crystal & symmetry & case & method & computed band gap Eg [eV] \\
\hline
MoZrSe3Te & No. 156 & -2.4% equibiaxial strain in (0001) & r2SCAN+rVV10 & 0.0 \\